Computed values

We ran r2SCAN+D3(BJ) on a neutral vacant Ag site in AgY3Mg2 [P4/mmm] (supercell size: 24 atoms) and found that its average DOS within approximately ±0.4 eV of the Fermi level is 0.918 states/eV per atom.

We ran r2SCAN+rVV10 on Lu substituting for W in wolframite-type MgWO4 [P2/c] (1 in 8) and found that its net spin magnetic moment per cell is 3 μ_B and its largest single-site spin moment (m_max) is 0.750 μ_B.

We ran hybrid DFT (HSE06) on Ga7N3Sb3As [P1] and found that its formation energy referenced to the R3 phases of Ga7N3As4 and Ga7N3Sb4 is 13.30 meV/atom.

We ran HSEsol on Ni2IrRu4 [P3m1] and found that its average DOS within approximately ±0.4 eV of the Fermi level is 0.671 states/eV per atom.

We ran DFT-PBEsol on CaMg2Rh [Pnma] and found that its average DOS within approximately ±0.4 eV of the Fermi level is 0.483 states/eV per atom.

When the (110) surface plane of K5HBr4 [I4/mmm] (13.0 Å thin film) is calculated with DFT (r2SCAN), the EA is 0.9 eV.

When an Au atom occupying a Mg lattice site (site 2 of 3) in Zn2HgMg3S6 [Cm] (sublattice concentration 1/9) is calculated with PBEsol+D3 (remark: doubtful: it includes the strain energy of another functional's geometry), the energy of substitution is 4.3 eV.

When Zn substituting for Al in NiCu5Al2 [Fddd] (1 in 8) is calculated with DFT (r2SCAN), the energy of substitution is 0.7 eV.

When KSrBr3 [Cmcm] is calculated with r2SCAN+rVV10, the electron effective mass m* is 0.36 m_0.

We ran HSE12s on neutral interstitial P in AlGaInP3 [P1] (supercell size: 24 atoms) and found that its calculated largest gap near EF is 0.798 eV and its calculated gap between the highest occupied and lowest unoccupied levels is 0.000 eV.

When the (100) surface plane of FeHf4 [I4/m] (11.5 Å thin film) is calculated with DFT (r2SCAN), the average DOS within approximately ±0.2 eV of the Fermi level is 0.966 states/eV per atom, the spin polarization near the Fermi level is -3.70 % and the largest single-site spin moment (m_max) is 1.347 μ_B.

We ran DFT-PBEsol on an Ag atom occupying a Na lattice site (site 1 of 2) in CdPbNa2Cl6 [R3] (sublattice concentration 1/8) and found that its calculated largest gap near EF is 2.907 eV and its calculated gap between the highest occupied and lowest unoccupied levels is 2.907 eV.

When Sb substituting for Te (site 3 of 3) in a sheet of HfZr2Se3Te3 (1 in 9) is calculated with optB88-vdW (remark: doubtful: it includes the strain energy of another functional's geometry), the energy of substitution is 1.4 eV.

We ran DFT (LDA) on the (100) surface plane of Rb2Cs3I5 [C2/m] (15.3 Å thin film) and found that its EA is 2.2 eV.

We ran DFT (r2SCAN) on Sc6GeS5 [C2/m] and found that its lattice parameter a is 6.446 Å, its b is 11.18 Å, its lattice parameter c is 6.453 Å, its volumetric mass density is 3.808 g/cm3, its mean distance to the closest neighbouring atom is 2.629 Å and its lattice angle β of the conventional cell is 109.4 deg.

When the (101) surface plane of ZrRb2Cl4Br2 [I4/m] (11.9 Å thin film) is calculated with GAM, the EA is 3.4 eV.

When a (10-11)-oriented film of Sn4Pd2Ir (thickness ≈ 11 Å, indices referred to the ordered cell, Pb substituted for the outermost Sn) is calculated with DFT-PBEsol, the mean distance to the closest neighbouring atom is 2.671 Å, the thickness t measured between outermost atomic centres is 9.544 Å and the substituent–host NN distance in the slab is 2.737 Å.

When Tl substituting for Ga in InGa4Bi [F-43m] (25% Tl) is calculated with DFT-PBEsol, the lattice parameter a is 8.402 Å, the ⟨d⟩ from the doped site to its 6 NNs is 3.168 Å and the relative variation of the volume per atom is 12.07 %.

When tetragonal YC2 [I4/mmm] is calculated with DFT-PBEsol, the average DOS within approximately ±0.2 eV of the Fermi level is 0.248 states/eV per atom and the average vF is 9.517 10⁵ m/s.

When Al3AgNi2 [P4/mmm] is calculated with hybrid DFT (HSE06) (remark: doubtful: it includes the strain energy of another functional's geometry), the enthalpy of formation is -0.5 eV per atom.

When CuSc6Te2 [P-62m] is calculated with MACE-MPA-0 (machine-learned potential), the enthalpy of formation is -0.6 eV per atom.

When the (010) surface plane of Mg3S2Se [Immm] (10.6 Å thin film) is calculated with HISS, the ionisation energy is 5.9 eV.

We ran PBEsol+D3 on SnGe2 [I41/amd] (remark: doubtful: it includes the strain energy of another functional's geometry) and found that its enthalpy of formation is 0.0 eV per atom.

When LaCaSe2 [P4/mmm] is calculated with hybrid DFT (HSE06), the elastic stiffness coefficient c33 is 145.8 GPa, the elastic stiffness coefficient c44 is 24.29 GPa and the Poisson's ratio (Hill) is 0.259.